Computed values

Formula & Case & Theory & Remark & Result \\
\hline
the reaction (CH3)3CN* → CH3C(CH2)(CH3)N* + H* on Mo/Si-terminated tetragonal MoSi2(110) & - & rev-vdW-DF2 & not checked against measurements & reaction energy (each species adsorbed separately) 0.50 eV \\
m-ZrO2 (space group P21/c) with substitutional La at 6.25% and Gd at 6.25% of cation sites plus charge-compensating vacancies at 3.12% of O sites & stress-free, one quasi-random Zr28La2Gd2O62 cell & HSE06 on r2SCAN+rVV10 geometries & not checked against measurements; 4f levels left out & calculated band gap (counting any defect levels) 5.3 eV \\
Co + Hg system (two neutral atoms in free space) & lowest electronic state found, classical scattering by the repulsive part of the potential, by centre-of-mass energy & scalar-relativistic PBE0 & not checked against measurements & momentum-transfer cross section (at 100 eV) 4.64 Å²; momentum-transfer cross section (at 300 eV) 2.90 Å²; momentum-transfer cross section (at 1000 eV) 1.63 Å²; momentum-transfer cross section (at 3000 eV) 0.913 Å² \\
reaction Ru(Me-amd)2* + O* → Ru(Me-amd)* + CH3NC(CH3)(O)NCH3* on Ru(10-15) & Me-amd: N,N'-dimethylacetamidinate & optB88-vdW//rev-vdW-DF2 & the same calculation in rev-vdW-DF2 missed its lab check; the saddle is only one stage's, and another may be higher; the barrier may be too low, as DFT didn't follow the whole path; the barrier may be far too high, as the path may not begin at the reactant's lowest pose; DFT didn't follow the whole path & activation barrier from the separately adsorbed reactants 2.12 eV \\
aqueous [B(C6H5O2)(OH)2] & trigonal planar, singlet, ligand bound by 1 phenolic O, protonated at phenolic O; ligand, in any protonation state: catecholate & B3LYP-D4/C-PCM with no outer waters & - & highest harmonic wavenumber 3808 cm-1 \\
gallium mononitride & V_{N} center, in its lowest form at each charge & hybrid DFT (HSE06) & not checked against measurements & lowest principal value of the elastic dipole (positive if it expands the crystal) (charge 0) -6.1 eV; middle principal value of the elastic dipole (positive if it expands the crystal) (charge 0) -3.8 eV; highest principal value of the elastic dipole (positive if it expands the crystal) (charge 0) 4.4 eV \\
a-SiO2 terminated by OH at an areal density of 4.1 nm⁻² & band of the bend of OH bonded to Si (mixed with the Si-O stretch of OH bonded to Si; motion of the slab's own bonds; the higher in wavenumber of 2 such; 2 modes per cell) at the reacting site before the step O-H* + O-SiCl3* → (O)2SiCl2* + HCl (earlier: SiCl4 binds at O-H and loses Cl as HCl), 1.5 nm² cell & rev-vdW-DF2 & not checked against measurements; one small patch, and a learned potential made the glass & infrared intensity (per cell, field normal to the surface) 62 km/mol \\
the reaction Al(N(CH3)2)* → Al* + N(CH3)2* on Al/Sc-terminated Al3Sc(111) & - & r2SCAN+rVV10//rev-vdW-DF2 & the same calculation in rev-vdW-DF2 missed its lab check & activation barrier from the adsorbed reactant 0.71 eV \\